Task: estimate the DFT (PBEsol) result for Ba2MgAs2 [Cmc21] (remark: doubtful).
Answer: total (electronic + ionic) dielectric constant 17.4